Calculated properties

Within HISS, Mo₄NbW (#35) is found to have a near-Fermi-level density of states (DOS, window half-width ≈ 0.2 eV) of 0.366 states/eV per atom.

the (112̄0) Co₂NiSi₃ surface (#164) (7.8 Å slab) was studied in PBEsol, where its near-Fermi-level density of states (DOS, window half-width ≈ 0.2 eV) equals 0.682 states/eV per atom.

Within HSE06, the (110) AgMg₃Sr₄ surface (#123) (11.4 Å slab) (remark: doubtful) is found to have a near-Fermi-level density of states (DOS, window half-width ≈ 0.2 eV) of 0.810 states/eV per atom.

the (100) As₃TaW surface (#12) (16.6 Å slab) was studied in r2SCAN, where its near-Fermi-level density of states (DOS, window half-width ≈ 0.2 eV) equals 0.464 states/eV per atom.

Within HSE06, CHf₃N₄Zr₂ (#107) is found to have a near-Fermi-level density of states (DOS, window half-width ≈ 0.2 eV) of 0.240 states/eV per atom.

the (112̄0) AsC₂GaTi₄ surface (#187) (6.2 Å slab) was studied in PBEsol, where its near-Fermi-level density of states (DOS, window half-width ≈ 0.2 eV) equals 0.618 states/eV per atom.

GaMgNi₂ (#123) was studied in MS-PBEl, where its near-Fermi-level density of states (DOS, window half-width ≈ 0.2 eV) equals 0.568 states/eV per atom and its average Fermi velocity equals 4.789 10⁵ m/s.

A (101̄1) thin film of Fe₃Ga₂ (ca. 8 Å thick, outermost iron exchanged for copper) was studied in r2SCAN, where its near-Fermi-level density of states (DOS, window half-width ≈ 0.2 eV) equals 0.535 states/eV per atom, its spin polarisation in the vicinity of the Fermi level equals -29.89 % and its maximum spin magnetic moment on a single atom equals 2.593 μB.

The (100) surface of CaZn3Al (I4mm) (6.2 Å film) was studied in PBEsol, where its near-Fermi-level density of states (DOS, window half-width ≈ 0.2 eV) equals 0.680 states/eV per atom.

Within HSE06, a (112̄0) thin film of CZr₃ (ca. 8 Å thick, outermost zirconium exchanged for hafnium) is found to have a near-Fermi-level density of states (DOS, window half-width ≈ 0.2 eV) of 0.786 states/eV per atom.

the (010) CaNi₂P₄ surface (#70) (9.2 Å slab) was studied in PBEsol, where its near-Fermi-level density of states (DOS, window half-width ≈ 0.2 eV) equals 0.463 states/eV per atom.

A (100) thin film of Mo₄Zr (~7 Å slab cut parallel to {210} of the cubic parent structure, with Cr occupying the outermost Mo sites) was studied in HSE06 (remark: doubtful), where its near-Fermi-level density of states (DOS, window half-width ≈ 0.2 eV) equals 0.694 states/eV per atom.

A (101̄0) thin film of InRuSc (about 11 Å thick, orientation given in the ordered crystal's axes, with germanium in place of the outermost indium) was studied in r2SCAN, where its near-Fermi-level density of states (DOS, window half-width ≈ 0.2 eV) equals 0.659 states/eV per atom.

Within LDA, the (101̄0) In₃NiPd surface (#164) (3.8 Å slab) (remark: doubtful) is found to have a near-Fermi-level density of states (DOS, window half-width ≈ 0.2 eV) of 0.768 states/eV per atom.

the (001) CuIr surface (#129) (14.0 Å slab) was studied in PBEsol, where its near-Fermi-level density of states (DOS, window half-width ≈ 0.2 eV) equals 1.139 states/eV per atom.

Within r2SCAN, In5Al (Cmmm) (remark: doubtful) is found to have a near-Fermi-level density of states (DOS, window half-width ≈ 0.2 eV) of 0.344 states/eV per atom.